{"compound": "trigonal Al3Sc2YN6", "space_group": "P-3m1", "system": "C-on-N substitution (next to 6 Al), 1 in 24", "method": "DFT-LDA", "net μ_spin per cell [μB]": 0.952, "maximum site-projected spin moment [μB]": 0.244}
{"compound": "Y3PtIn5", "space_group": "P-62m", "system": "(10-10) surface, 12.8 Å film", "method": "r2SCAN meta-GGA", "work function φ [eV]": 3.67}
{"compound": "tetragonal Pd9FeTi2", "space_group": "P4/mmm", "system": "Nb-on-Ti substitution, 1 in 8", "method": "GGA-PBEsol", "ΔE_sub [eV]": 0.80}
{"compound": "trigonal Ag3AuPt2 (0001)", "space_group": "P-3m1", "system": "21.2 Å film", "method": "r2SCAN+D3(BJ)", "work function φ [eV]": 4.86}
{"compound": "monoclinic Zn2CdMgSe4 (010)", "space_group": "Cm", "system": "6.2 Å film", "method": "r2SCAN meta-GGA", "calculated VBM–CBM gap [eV]": 2.43}
{"compound": "tetragonal Sr3GeO5", "space_group": "I4/mcm", "system": "B-on-Ge substitution, 1 in 4", "method": "r2SCAN+D3(BJ)-ATM", "net μ_spin per cell [μB]": 1, "maximum site-projected spin moment [μB]": 0.168}
{"compound": "La2O3-type U2N3 (0001)", "system": "11.3 Å film", "method": "HSEsol", "calculated VBM–CBM gap [eV]": 0.00}
{"compound": "AgAlS2", "space_group": "P3m1", "method": "GGA-PBEsol", "incompressibility [GPa]": 88}
{"compound": "hexagonal NbSe2", "space_group": "P63/mmc", "method": "PBEsol+DMFT", "largest long-lived d-shell local moment in the paramagnetic state [μB]": 0.290, "maximum short-time (τ = 0) d-shell moment [μB]": 1.716}
{"compound": "LaAuS2", "space_group": "Pmma", "system": "(001) surface, 17.3 Å film", "method": "r2SCAN meta-GGA", "electron affinity χ [eV]": 3.86}
{"compound": "monoclinic GaAu2Te3", "space_group": "Cc", "system": "Br-on-Te substitution (site 3 of 3), 1 in 18", "method": "HSE06 hybrid DFT", "DOS within ~0.4 eV of EF [states/eV per atom]": 0.308}
{"compound": "tetragonal Co5Ir3", "space_group": "I4/mmm", "system": "neutral Co-on-Ir antisite (next to 8 Co and 4 Ir), 32-atom cell, Ir-rich", "method": "r2SCAN meta-GGA", "E_f [eV]": -0.42}
{"compound": "InSnBi", "space_group": "I4mm", "method": "PET-OMat-S (machine-learned potential)", "incompressibility [GPa]": 43}
{"compound": "orthorhombic PtSi2 (001)", "space_group": "Pnnm", "system": "12.5 Å film", "method": "r2SCAN+SOC", "surface energy [J/m^2]": 1.40}
{"compound": "tetragonal Al2Cu4Y (101)", "space_group": "I4/mmm", "system": "4.0 Å film", "method": "PET-OMat-S (machine-learned potential)", "surface energy [J/m^2]": 1.44}
{"compound": "Ta4AlSi", "space_group": "I422", "method": "r2SCAN meta-GGA", "cell volume per atom [Å3/atom]": 16.5}
{"compound": "tetragonal ordered IrGa0.2Al0.8", "space_group": "P4/mmm", "system": "neutral Ga-on-Al antisite (site 2 of 2), 40-atom cell", "method": "HSE06 hybrid DFT", "DOS within ~0.4 eV of EF [states/eV per atom]": 0.245}
{"compound": "Au4Cu2Zn3", "system": "(001) film, about 12 Å thick (on the ordered crystal's own axes), with Ag for the outermost Au", "method": "HISS", "work function φ [eV]": 4.08}
{"compound": "rhombohedral Ni2Co3", "space_group": "R-3m", "method": "GGA-PBEsol", "polycrystalline shear wave velocity [km/s]": 3.547, "θD from elastic constants [K]": 539.6}
{"compound": "CdZrF6", "space_group": "Fm-3m", "system": "(001) surface, 8.4 Å film", "method": "HSEsol", "electron affinity χ [eV]": 3.80}
{"compound": "Y8Si5As", "space_group": "I-4", "method": "HSE03", "DOS within ~0.4 eV of EF [states/eV per atom]": 0.558}
{"compound": "hexagonal Zr5Ge3N", "space_group": "P63/mcm", "method": "DFT-LDA", "remark": "doubtful: it includes the strain energy of another functional's geometry", "ΔEf [eV/atom]": -1.24}
{"compound": "orthorhombic MoWSiGe3", "space_group": "Amm2", "method": "r2SCAN-L", "cell volume per atom [Å3/atom]": 14.9}
{"compound": "4Hb-TaS2", "system": "I-on-S substitution (site 1 of 2), 1 in 24", "method": "PET-OMat-S (machine-learned potential)", "remark": "doubtful: it includes the strain energy of another functional's geometry", "ΔE_sub [eV]": 0.95}
{"compound": "orthorhombic MoZrGe (001)", "space_group": "Pnma", "system": "16.6 Å film", "method": "HSE12s", "work function φ [eV]": 4.21}
{"compound": "tetragonal Zr4Mg3", "space_group": "I4/mmm", "method": "EAM (force field)", "incompressibility [GPa]": 80}
{"compound": "trigonal AlGa7Se6S2", "space_group": "P3m1", "system": "neutral vacant Ga site (site 4 of 7), 48-atom cell", "method": "r2SCAN+D3(BJ)", "mean outward relaxation of the nearest neighbours around the defect [angstrom]": -0.613, "greatest distance moved by any host atom [angstrom]": 1.194}
{"compound": "orthorhombic Cu10Ni3Co3", "space_group": "Cmmm", "method": "GGA-PBEsol", "DOS within ~0.4 eV of EF [states/eV per atom]": 1.090, "spin polarization ratio near the Fermi energy [%]": -64.44, "maximum site-projected spin moment [μB]": 1.453, "mixing energy relative to Ni3Cu5 and Co3Cu5 in the Fmmm structure [meV per atom]": 33.78}
{"compound": "rhombohedral NbHf3N4 (11-20)", "space_group": "R-3m", "system": "7.9 Å film", "method": "HSE06 hybrid DFT", "work function φ [eV]": 3.56}
{"compound": "Ta5V5Si6", "space_group": "Amm2", "system": "neutral N interstitial, 32-atom cell", "method": "optB88-vdW", "DOS within ~0.4 eV of EF [states/eV per atom]": 0.633}
{"compound": "orthorhombic HgCdZn2As8", "space_group": "C222", "method": "PET-OMAD-S (machine-learned potential)", "cell volume per atom [Å3/atom]": 22.9}
{"compound": "HfNb2Sn", "space_group": "P21/m", "method": "PET-OMAD-S (machine-learned potential)", "remark": "doubtful; without LO-TO splitting", "maximum zone-center phonon frequency (no LO-TO splitting) [cm-1]": 237}